Computed values

Crystal  Space group  Theory  Electronic DOS in a window of about ±0.4 eV centered on the Fermi energy [states/eV per atom]
CuSr  Pnma, No. 62  HSE12  0.460
C6Cr23  Fm-3m, No. 225  rev-vdW-DF2  0.868